With PET-MAD-S 1.6 (machine-learned potential), we obtain for As2 B3 In1 Sb2 (space group R3m) a volume per atom of 19.2 Å³/atom.
With AM05, we obtain for Li1 Mg1 N1 (space group P42/mmc) a volume per atom of 11.6 Å³/atom.